Calculated properties

r2SCAN with HSE06 band edges gives Si on Al's site in GaAl3N4 (space group Cm) (site 2a at 0.5 0 0.5, in the growth that favours it most) a formation energy with Fermi level in mid gap of -0.18 eV.

r2SCAN with HSE06 band edges gives As-site C in Ti2Ru3As2 (space group No. 160) (lattice site 3a (0 0 0.25), growth environment most favourable for its incorporation) a formation energy with Fermi level in mid gap of 3.33 eV.